First-principles data

GdBrCl (P63mc), (10-10) surface
functional: r²SCAN+rVV10
specific surface energy: 0.6 J/m^2

TaSnGaO6 (P6322)
functional: r²SCAN+rVV10
mean atomic volume: 11 Å³/atom

Cs4Cu4MgCoAlF24 (P2/m)
functional: r²SCAN+U
magnetization M: 0.0 μ_B/atom

LaSi3As5 (P-1)
functional: r²SCAN+rVV10
magnetization M: 0.0 μ_B/atom

PbSr2 (Pnma)
functional: r²SCAN
density ρ: 5.41 g/cc
signed distance to the hull of all other phases (positive above): -77 meV/atom
cohesive energy (E_coh): 2.85 eV per atom

Zr2PON (P-3m1)
functional: r²SCAN+rVV10
mean atomic volume: 14 Å³/atom

ZrScAsTe3 (Pmmm)
functional: r²SCAN
density ρ: 6.37 g/cc
signed distance to the hull of all other phases (positive above): 69 meV/atom
cohesive energy (E_coh): 4.29 eV per atom
electronic density of states at the Fermi level N(E_F): 0.25 per eV per atom

Al2ZnSrS5 (Pna21)
functional: r²SCAN
mean atomic volume: 23 Å³/atom

W3Mg2O8 (P63mc)
functional: r²SCANh
theoretical E_g^dir: 2.95 eV
density ρ: 8.49 g/cc
signed distance to the hull of all other phases (positive above): 19 meV/atom

HoTi2Al (P63/mmc)
functional: r²SCAN
remark: 4f moments left out; the magnetic order is undecided
highest magnetic moment on any atom: 0.34 Bohr magnetons
spontaneous magnetization: 0.10 T
magnitude of the spin polarisation P at the Fermi energy: 15 %
min(E_non-FM) − E_FM: 1 meV per magnetic atom

Mo3N4 (P321)
functional: r²SCAN
remark: the magnetic order is undecided
highest magnetic moment on any atom: 0.41 Bohr magnetons
spontaneous magnetization: 0.06 T
magnitude of the spin polarisation P at the Fermi energy: 42 %

Ga2SiTe5 (Pnnm)
functional: r²SCAN+rVV10
magnetization M: 0.0 μ_B/atom

Na3Os5Pb2 (P21/m)
functional: r²SCAN
formation energy per atom: 0.0 eV per atom

TaNiB (Pnma)
functional: GGA-PBEsol
formation energy per atom: -0.7 eV per atom

FeMnSi5 (P21/m)
functional: r²SCAN
remark: the magnetic order is undecided
magnetization M: 0.0 μ_B/atom

WNbO4 (P2/c), transition: Néel
functional: HSE06 fit to orders, Monte Carlo
Néel point from a fit to magnetic orders with the HSE06 hybrid functional: 279 K